Simulation summary

formula, space group, case, theory, remark, result
monoclinic ZrO2, P21/c, "Se on O's site, charge +3, spin 1/2, on the O site with 3 Zr at a mean 2.09 Å, about C1 symmetry, nucleus: O with 4 Zr at 2.12 to 2.31 Å, 2.94 Å from the atom with the most spin", DD-PBE0 on HSE06 geometries, this charge is never the stable one, ¹⁷O Fermi contact term -6.27 MHz; electron–nuclear dipolar coupling constant T for ¹⁷O (A∥ = A_iso + 2T) -3.96 MHz; ¹⁷O quadrupolar coupling constant C_Q -0.70 MHz; ∫(ρ↑ − ρ↓) dV over the atom's Voronoi cell 0.027 electrons
HfO2, Pca21, "Al on Hf's site next to a vacancy of O, charge +2, spin 1/2, on the O site with 4 Hf at a mean 2.18 Å, about C1 symmetry, nucleus: O with 1 Al at 1.96 Å and 2 Hf at 2.05 to 2.17 Å, 2.38 Å from the atom with the most spin", HSE06 hybrid DFT, the electron may be partly the host's own, ¹⁷O Fermi contact term -37.5 MHz; electron–nuclear dipolar coupling constant T for ¹⁷O (A∥ = A_iso + 2T) -30.8 MHz; ¹⁷O quadrupolar coupling constant C_Q -2.16 MHz; η 0.52; ∫(ρ↑ − ρ↓) dV over the atom's Voronoi cell 0.183 electrons; s contribution to the site's PAW-sphere spin magnetisation 0.006 electrons
theta-aluminum oxide, -, "fluorine–fluorine defect pair (F_O–F_O), charge +1, spin 1/2, on the O site with 3 Al at a mean 1.83 Å and the O site with 3 Al at a mean 1.79 Å, about C1 symmetry, nucleus: O with 4 Al at 1.79 to 2.00 Å, 3.27 Å from the atom with the most spin", PBEsol on HSE06 geometries, this charge is never the stable one, ¹⁷O Fermi contact term -48.3 MHz; electron–nuclear dipolar coupling constant T for ¹⁷O (A∥ = A_iso + 2T) -5.03 MHz; ¹⁷O quadrupolar coupling constant C_Q -0.99 MHz; ∫(ρ↑ − ρ↓) dV over the atom's Voronoi cell 0.042 electrons
HfZrO4, Pc, "Zn on Hf's site, polar orthorhombic phase, Hf and Zr in alternate (001) planes, charge -1, spin 1/2, about C1 symmetry, nucleus: O with 2 Zr at 2.05 to 2.14 Å and 1 Hf at 2.15 Å, 2.77 Å from the atom with the most spin", DD-PBE0 on HSE06 geometries, this charge is never the stable one, ¹⁷O Fermi contact term -5.23 MHz; electron–nuclear dipolar coupling constant T for ¹⁷O (A∥ = A_iso + 2T) -4.57 MHz; ¹⁷O quadrupolar coupling constant C_Q 2.20 MHz; ∫(ρ↑ − ρ↓) dV over the atom's Voronoi cell 0.024 electrons